{"formula": "clean anatase TiO₂(101) surface", "case": "ordered monolayer of the thiol C6HF5S (R-SH → RS* + H*, R = pentafluorophenyl, H* on a surface anion), 2.58 × 10¹⁴ molecules/cm², 1 per cell", "xc": "rev-vdW-DF2", "remark": "this kind of calculation missed its lab check", "film thickness from the topmost atom of the uncoated substrate to the topmost atom of the monolayer, ignoring hydrogen [Å]": 4.6}